r²SCAN run on an N vacancy with added F near the interface of Si3N4 on the polar faces of GaN, 3.9 Å into the GaN from interface 1, the Ga face, (0001), of GaN against Si3N4 (remark: one site in one model; not checked against measurements) finished: binding energy with respect to atomic F (positive = exothermic binding), q = +2 → +2 = 6.43 eV, binding energy with respect to atomic F (positive = exothermic binding), q = +1 → +1 = 4.28 eV, binding energy with respect to atomic F (positive = exothermic binding), q = 0 → 0 = 4.61 eV, binding energy with respect to free atomic fluorine (positive if favorable) for a Fermi level at the GaN valence band edge = 6.34 eV, E_bind(F) (isolated-atom reference, exothermic positive, EF at midgap of GaN) = 5.16 eV, energy cost of removing the bound F as a free atom with EF at the conduction band edge of GaN = 4.61 eV
LDA run on an α-In2Se3-type monolayer of Ga2Se2Te (Se-Ga-Se-Ga-Te from the bottom), the polar form is the one with its fourfold metal below, in the reversed form with its fourfold metal above, on the polar form's lattice (remark: not checked against measurements) finished: VB edge position relative to E_vac on the upper side = -4.916 eV, E_CBM − E_vac (top side) = -3.776 eV
HSE run on 2H-MoTe2 (P63/mmc), interstitial Ti (remark: a lower state may be missing; less sure for a partly filled d or f shell; this method missed its lab check) finished: transition level ε(0/−) measured from the VBM = 0.85 eV, transition level ε(0/−) measured down from the CBM = 0.36 eV
HSE06 on r2SCAN geometries run on amorphous Ga-Zn oxide (Ga:Zn = 1:5), O atom (bonded to 4 Zn at 1.95 to 2.06 Å) (the higher in coupling of 2 such), defect-free, quenched sample 6 (remark: such values missed their lab check; a learned potential made the glass) finished: C_Q (e²qQ/h) of ¹⁷O = 2.59 MHz
rev-vdW-DF2 run on a bilayer of ZrSSe (Se-Zr-S from the bottom) on HfSe2 in AbC BaC stacking, sites lettered from the bottom, anions in capitals, strained to a common lattice (remark: not checked against measurements; sensitive to the choice of valence shells) finished: stacking energy with respect to AbC AcB = -0.14 meV per unit cell, interlayer distance between facing atomic planes = 3.088 angstrom
r²SCAN run on Co substituting for Ru at the coincidence interface of RuAl(110) with Ta-terminated WC-type TaN(0001), 1 solute per 1.51 nm², 6:10 surface unit cell match, twist angle 24.7°, TaN strain 1.6% and -0.5% (remark: this method missed its lab check; an idealized interface, with no sites tried inside the TaN; its electronic state is unsure; the host has moments that may be an artifact; the conductor would break within itself first) finished: change in Griffith work of interfacial separation per solute atom (Rice-Wang, negative if embrittling), solute on the RuAl fracture surface = -0.27 eV, W_sep(segregated) − W_sep(clean) per unit area, solute on the RuAl fracture surface = -0.03 J m-2
PBEsol on r2SCAN geometries run on Ni₂Si (Pnma), Ir diffusing interstitially, lattice parameters b < a < c (remark: not checked against measurements; the whole cell distorts, so it may depend on the cell's size) finished: migration barrier Em (∥ [010]) = 1.90 eV, migration energy for three-dimensional diffusion = 1.99 eV, solution energy at the highest saddle point, relative to bulk Ir = 5.06 eV
PBE0-D3(BJ)//ωB97X-D3(BJ) run on the gas-phase reaction MoH2Cp2 + Si(OCH3)(OSiH3)3 → MoH(OSi(OSiH3)3)Cp2 + CH4, second reactant: a molecular model of a methoxy group; surface modeled: silica (remark: not checked against measurements) finished: 298 K enthalpy of the transition structure for elementary step 2 of 2 on the singlet PES relative to infinitely separated reactants = 79.6 kJ/mol
r2SCAN+rVV10 run on Si0.5Ge0.5(100)-(2×1), with one F on each dimer atom, etch step F2(g) → F (on a further Ge) + F (on the site's neighbour Ge and a further Si), with the surface's Ge-Si parted (the first reaction of F2 near the Ge-Ge back bond of (*Ge)(*Si)(*SiF)GeF), near the site: one Ge that starts bonded to Si at 2.37, Ge at 2.43, Ge at 2.45 and Ge at 2.45 Å, 1.22 nm² cell (remark: one random arrangement of the alloy) finished: change Δp in the outward component of the cell's electric dipole moment from the starting surface to the final state with products adsorbed = -0.04 e Å
rev-vdW-DF2 run on β-Si₃N₄(0001) surface terminated with 6.0 NH₂ and 6.0 NH per nm², band of the Si-N stretch of NH2 bonded to Si (mixed with the motion of the slab's own bonds; the higher in wavenumber of 2 such; 3 modes per cell) at the reacting site after the step Ru(dmbd)(CO)3 → Ru(dmbd)(CO)2* + CO (dmbd = 2,3-dimethylbutadiene), 1.5 nm² supercell (remark: such values missed their lab check in r2SCAN+rVV10; the product may have lower forms) finished: intensity-weighted average harmonic wavenumber = 850 cm-1
HSE run on interstitial O near the interface of amorphous HfO2 on amorphous InGaZnO4, 5.5 Å into the amorphous HfO2 from interface 2, bonded to 2 Hf + 1 O at charge +2, bonded to 3 Hf at charge -2 (remark: one site in one model; its depth differs with its charge) finished: total spin moment in charge state -1 = 1 μ_B, d(O–Hf), shortest bond of the O atom, q = -1 = 2.230 angstrom, intrinsic atomic orbital charge, O atom, q = -1 = -0.54 e, highest Hirshfeld atomic spin density, on O, q = -1 = 0.70 μ_B
HSE06 on r2SCAN+rVV10 geometries run on antipolar orthorhombic HfO₂ (space group Pbca) doped with Y on 12.5% of cation sites and compensating vacancies on 3.12% of O sites, dopants filling successive adjacent cation planes stacked along the polar-phase c axis, Hf₂₈Y₄O₆₂ periodic cell, no epitaxial constraint, relaxed lattice (remark: not checked against measurements; a more distorted form of the stress-free polar phase is lower) finished: energy difference from the polar Pca2_1 phase, E − E(Pca2_1) = -16.9 meV per formula unit